Calculations on an Ir-on-Pt substitution in PtTe (space group R3̄m) (sublattice concentration 1/14) with PET-MAD-S 1.6 (machine-learned potential) (remark: doubtful: it includes the strain energy of another functional's geometry) yield an energy of substitution of 0.89 eV.